First-principles data

[vdW-DF2] Lu4P3Bi in Pm-3m: longitudinal acoustic velocity (polycrystalline average) = 4.143 km/s, S-wave velocity of the polycrystalline material = 2.516 km/s, Debye temperature derived from elastic moduli = 282.2 K
[PET-OMAD-S (machine-learned potential)] IrV7 in #229: longitudinal acoustic velocity (polycrystalline average) = 5.708 km/s, S-wave velocity of the polycrystalline material = 2.652 km/s, Debye temperature derived from elastic moduli = 378.4 K
[DFT (PBEsol)] V7AlN2 in Fm-3m: longitudinal acoustic velocity (polycrystalline average) = 7.795 km/s, S-wave velocity of the polycrystalline material = 3.901 km/s, Debye temperature derived from elastic moduli = 572.3 K
[DFT (PBEsol)] FeNbNi in #28: longitudinal acoustic velocity (polycrystalline average) = 6.303 km/s, S-wave velocity of the polycrystalline material = 3.318 km/s, Debye temperature derived from elastic moduli = 476.2 K
[MACE-MPA-0 (machine-learned potential)] NaBi2 in Fd-3m: longitudinal acoustic velocity (polycrystalline average) = 2.368 km/s, S-wave velocity of the polycrystalline material = 0.999 km/s, Debye temperature derived from elastic moduli = 103.7 K
[DFT (PBEsol)] Fe2InSi in #123: longitudinal acoustic velocity (polycrystalline average) = 5.601 km/s, S-wave velocity of the polycrystalline material = 3.128 km/s, Debye temperature derived from elastic moduli = 445.2 K
[SevenNet-l3i5 (machine-learned potential)] H6TiY in #225: longitudinal acoustic velocity (polycrystalline average) = 6.468 km/s, S-wave velocity of the polycrystalline material = 3.144 km/s, Debye temperature derived from elastic moduli = 420.4 K
[PET-MAD-S 1.6 (machine-learned potential)] CuSn2 in #225: longitudinal acoustic velocity (polycrystalline average) = 3.269 km/s, S-wave velocity of the polycrystalline material = 0.973 km/s, Debye temperature derived from elastic moduli = 117.0 K
[DFT-LDA] CrPt6Y in #123: longitudinal acoustic velocity (polycrystalline average) = 4.486 km/s, S-wave velocity of the polycrystalline material = 2.230 km/s, Debye temperature derived from elastic moduli = 300.3 K
[PET-OMat-S (machine-learned potential)] cubic AgO3Ta: longitudinal acoustic velocity (polycrystalline average) = 5.977 km/s, S-wave velocity of the polycrystalline material = 3.077 km/s, Debye temperature derived from elastic moduli = 438.9 K
[CHGNet 0.3.0 (machine-learned potential)] fcc Cu: longitudinal acoustic velocity (polycrystalline average) = 4.879 km/s, S-wave velocity of the polycrystalline material = 1.867 km/s, Debye temperature derived from elastic moduli = 276.7 K [expt.: longitudinal speed of sound = 4660 m/s (sheet, grade M-1, acoustic wave velocities), transverse speed of sound = 2.26 km/s (polycrystal, 293 K), Debye temperature = 345 K (calorimetric)]
[PET-OMAD-S (machine-learned potential)] WZn7 in Fm-3m: longitudinal acoustic velocity (polycrystalline average) = 4.310 km/s, S-wave velocity of the polycrystalline material = 2.184 km/s, Debye temperature derived from elastic moduli = 302.0 K
[SevenNet-l3i5 (machine-learned potential)] Cs2I6Mn in #225: longitudinal acoustic velocity (polycrystalline average) = 1.311 km/s, S-wave velocity of the polycrystalline material = 0.674 km/s, Debye temperature derived from elastic moduli = 63.34 K
[DFT (PBEsol)] FrK2AgAu2As2 in C2/m: longitudinal acoustic velocity (polycrystalline average) = 2.486 km/s, S-wave velocity of the polycrystalline material = 1.367 km/s, Debye temperature derived from elastic moduli = 148.9 K
[DFT (PBEsol)] Co2GeMg in #123: longitudinal acoustic velocity (polycrystalline average) = 6.011 km/s, S-wave velocity of the polycrystalline material = 3.292 km/s, Debye temperature derived from elastic moduli = 477.9 K
[SevenNet-0 (machine-learned potential)] BaFeO6SbSr in #216: longitudinal acoustic velocity (polycrystalline average) = 6.377 km/s, S-wave velocity of the polycrystalline material = 3.651 km/s, Debye temperature derived from elastic moduli = 508.7 K
[SevenNet-l3i5 (machine-learned potential)] Cu6LuN8 in #225: longitudinal acoustic velocity (polycrystalline average) = 5.420 km/s, S-wave velocity of the polycrystalline material = 1.746 km/s, Debye temperature derived from elastic moduli = 248.7 K
[DFT (PBEsol)] Rh3GaC in Pm-3m: longitudinal acoustic velocity (polycrystalline average) = 5.967 km/s, S-wave velocity of the polycrystalline material = 2.902 km/s, Debye temperature derived from elastic moduli = 415.7 K
[PET-MAD-S 1.6 (machine-learned potential)] Cs2F6Pd in #225, in the unit cell of Fr2PdF6: longitudinal acoustic velocity (polycrystalline average) = 3.063 km/s, S-wave velocity of the polycrystalline material = 1.999 km/s, Debye temperature derived from elastic moduli = 239.0 K
[DFT (PBEsol)] Ag3V in #139 (remark: not the ground state): longitudinal acoustic velocity (polycrystalline average) = 4.229 km/s, S-wave velocity of the polycrystalline material = 2.086 km/s, Debye temperature derived from elastic moduli = 275.1 K
[MACE-MPA-0 (machine-learned potential)] C15 LaNi2: longitudinal acoustic velocity (polycrystalline average) = 4.031 km/s, S-wave velocity of the polycrystalline material = 1.828 km/s, Debye temperature derived from elastic moduli = 240.8 K
[DFT-LDA] rock-salt LaN in #225: longitudinal acoustic velocity (polycrystalline average) = 5.678 km/s, S-wave velocity of the polycrystalline material = 3.146 km/s, Debye temperature derived from elastic moduli = 400.0 K [expt.: Debye temperature = 300 K (B1, calorimetric, computed per mole of metal atoms only, low-temperature specific heat)]
[MACE-MPA-0 (machine-learned potential)] ScHfIrCo in F-43m: longitudinal acoustic velocity (polycrystalline average) = 4.463 km/s, S-wave velocity of the polycrystalline material = 2.219 km/s, Debye temperature derived from elastic moduli = 291.3 K
[WC] LiNbIrAl in F-43m: longitudinal acoustic velocity (polycrystalline average) = 5.774 km/s, S-wave velocity of the polycrystalline material = 3.244 km/s, Debye temperature derived from elastic moduli = 441.9 K